First-principles data

Formula & System & Functional & Remark & Combined adsorption energy E$_{ads}$ of both molecules in the pre-reaction complex (negative if favourable) [eV] & Overall reaction energy (isolated reactants to isolated products) [eV] & Reaction energy ΔE$_r$ (free reactants to adsorbed products, desorption excluded) [eV] & Energy required to desorb both gaseous products [eV] \\
\hline
hydroxylated α-cristobalite SiO$_2$(101) (4.9 OH/nm², single silanols) & etch step (*O)3SiBr + HF(g) + H2O(g) → (*O)3SiF + HBr(g) + H2O(g) (HF replacing Br, with H2O as the proton's relay), 1.63 nm² slab model & HSE06-D3(BJ)//r²SCAN+rVV10 with a ωB97M-V cluster correction & not checked against measurements & -1.25 & -0.52 & -1.23 & 0.71 \\